We ran rVV10 on orthorhombic carbon ditelluride (CTe2) (Pnma) and found that its calculated bandgap is 0.46 eV.
We ran vdW-DF on trigonal ordered ZnS0.125Se0.875 (P3m1) (remark: doubtful: it includes the strain energy of another functional's geometry) and found that its formation energy per atom is -0.70 eV/atom.
When HRhS2 (Pmn21) is calculated with r²SCAN+D3(BJ), the lattice parameter a is 3.540 angstrom, the cell parameter along the b axis is 7.627 angstrom, the unit-cell edge length c is 4.622 angstrom, the density ρ is 4.472 g cm⁻³ and the mean nearest-neighbour (NN) spacing is 1.846 angstrom.
When hexagonal Ti3VC2P2 (P-6m2) (P-6m2 order with 20% unlike pairs) is calculated with TM, the DOS near E_F (about ±0.4 eV) is 0.457 states/eV per atom.
We ran optB88-vdW on rhombohedral GeIn2Te4 (R-3m) and found that its DOS near E_F (about ±0.2 eV) is 0.238 states/eV per atom.
When triclinic ordered Zr0.5Ti1.5B (P1) (P1 order with 41% unlike pairs) is calculated with HISS, the DOS near E_F (about ±0.4 eV) is 0.435 states/eV per atom.
We ran mBEEF on cubic ReFeRhGe (F-43m) and found that its DOS near E_F (about ±0.2 eV) is 0.831 states/eV per atom, its Fermi velocity averaged over the Fermi surface is 2.686 10⁵ m/s, its degree of spin polarisation around E_F is 39.82 % and its max. atomic spin moment m_s is 2.056 μ_B.
When tetragonal CuZrP2 (P4/nmm) is calculated with HSE06 hybrid DFT, the DOS near E_F (about ±0.2 eV) is 0.262 states/eV per atom.